CsCuCdS2 in Cmme by r2SCAN+rVV10 -> electric field gradient (EFG) Vzz at cesium nuclei 4.70 ×10²¹ V/m², cesium electric field gradient (EFG) asymmetry parameter 0.24, Cs NQCC (absolute value) 0.389 MHz, position of the highest-frequency peak in the cesium NQR spectrum 0.083 MHz, electric field gradient (EFG) Vzz at copper nuclei -11.3 ×10²¹ V/m², copper electric field gradient (EFG) asymmetry parameter 0.32
MgMn2(BO3)2 in No. 148 by r2SCAN+U -> electric field gradient (EFG) Vzz at oxygen nuclei 5.67 ×10²¹ V/m², oxygen electric field gradient (EFG) asymmetry parameter 0.89, O NQCC (absolute value) 3.51 MHz, position of the highest-frequency peak in the oxygen NQR spectrum 0.946 MHz
Ce2AlVO6 in P21/c by r2SCAN+U -> electric field gradient (EFG) Vzz at aluminum nuclei -0.96 ×10²¹ V/m², aluminum electric field gradient (EFG) asymmetry parameter 0.68, Al NQCC (absolute value) 3.42 MHz, position of the highest-frequency peak in the aluminum NQR spectrum 0.953 MHz, electric field gradient (EFG) Vzz at vanadium nuclei -8.38 ×10²¹ V/m², vanadium electric field gradient (EFG) asymmetry parameter 0.07
TaMoO4 in No. 109 by r2SCAN+U -> electric field gradient (EFG) Vzz at tantalum nuclei -15.9 ×10²¹ V/m², tantalum electric field gradient (EFG) asymmetry parameter 0.01, Ta NQCC (absolute value) 1220 MHz, position of the highest-frequency peak in the tantalum NQR spectrum 261 MHz, electric field gradient (EFG) Vzz at molybdenum nuclei -13.2 ×10²¹ V/m², molybdenum electric field gradient (EFG) asymmetry parameter 0.36
RbCoNpS3 in No. 11 by r2SCAN+rVV10 -> electric field gradient (EFG) Vzz at rubidium nuclei -2.85 ×10²¹ V/m², rubidium electric field gradient (EFG) asymmetry parameter 0.67, Rb NQCC (absolute value) 9.21 MHz, position of the highest-frequency peak in the rubidium NQR spectrum 4.94 MHz, electric field gradient (EFG) Vzz at cobalt nuclei 3.01 ×10²¹ V/m², cobalt electric field gradient (EFG) asymmetry parameter 0.26
Ruddlesden-Popper SrGd2Al2O7 by DFT (r2SCAN) -> electric field gradient (EFG) Vzz at strontium nuclei 4.49 ×10²¹ V/m², strontium electric field gradient (EFG) asymmetry parameter 0.00, Sr NQCC (absolute value) 33.1 MHz, position of the highest-frequency peak in the strontium NQR spectrum 5.52 MHz, electric field gradient (EFG) Vzz at gadolinium nuclei -20.5 ×10²¹ V/m², gadolinium electric field gradient (EFG) asymmetry parameter 0.00
GaRhSe3 in No. 62 by r2SCAN+rVV10 -> electric field gradient (EFG) Vzz at gallium nuclei -0.86 ×10²¹ V/m², gallium electric field gradient (EFG) asymmetry parameter 0.82, Ga NQCC (absolute value) 3.54 MHz, position of the highest-frequency peak in the gallium NQR spectrum 1.95 MHz, electric field gradient (EFG) Vzz at rhodium nuclei 3.24 ×10²¹ V/m², rhodium electric field gradient (EFG) asymmetry parameter 0.05
Y3GaTe2 in No. 71 by r2SCAN+rVV10 -> electric field gradient (EFG) Vzz at gallium nuclei 3.05 ×10²¹ V/m², gallium electric field gradient (EFG) asymmetry parameter 0.67, Ga NQCC (absolute value) 12.6 MHz, position of the highest-frequency peak in the gallium NQR spectrum 6.76 MHz, electric field gradient (EFG) Vzz at tellurium nuclei -4.65 ×10²¹ V/m², tellurium electric field gradient (EFG) asymmetry parameter 0.48
NbO2 in I41/amd by DFT (r2SCAN) -> electric field gradient (EFG) Vzz at niobium nuclei 7.47 ×10²¹ V/m², niobium electric field gradient (EFG) asymmetry parameter 0.00, Nb NQCC (absolute value) 57.8 MHz, position of the highest-frequency peak in the niobium NQR spectrum 9.63 MHz, electric field gradient (EFG) Vzz at oxygen nuclei 3.46 ×10²¹ V/m², oxygen electric field gradient (EFG) asymmetry parameter 0.99
CoMnTeO6 in P42nm by r2SCAN+U -> electric field gradient (EFG) Vzz at cobalt nuclei -11.5 ×10²¹ V/m², cobalt electric field gradient (EFG) asymmetry parameter 0.19, Co NQCC (absolute value) 117 MHz, position of the highest-frequency peak in the cobalt NQR spectrum 25.0 MHz, electric field gradient (EFG) Vzz at manganese nuclei -0.76 ×10²¹ V/m², manganese electric field gradient (EFG) asymmetry parameter 0.26
LiAlOS in No. 26 by DFT (r2SCAN) -> electric field gradient (EFG) Vzz at lithium nuclei -0.064 ×10²¹ V/m², lithium electric field gradient (EFG) asymmetry parameter 0.98, Li NQCC (absolute value) 0.062 MHz, position of the highest-frequency peak in the lithium NQR spectrum 0.036 MHz, electric field gradient (EFG) Vzz at aluminum nuclei -2.12 ×10²¹ V/m², aluminum electric field gradient (EFG) asymmetry parameter 0.33
Pd2RuTe6 in Pnnm by r2SCAN+rVV10 -> electric field gradient (EFG) Vzz at palladium nuclei -0.90 ×10²¹ V/m², palladium electric field gradient (EFG) asymmetry parameter 0.36, Pd NQCC (absolute value) 14.3 MHz, position of the highest-frequency peak in the palladium NQR spectrum 4.20 MHz, electric field gradient (EFG) Vzz at ruthenium nuclei -4.00 ×10²¹ V/m², ruthenium electric field gradient (EFG) asymmetry parameter 0.10